PBE0@PBE run on BiSbTe3 in R3m, #160, nanosheet, 2 layers finished: calculated minimum vertical band gap = 1.179 eV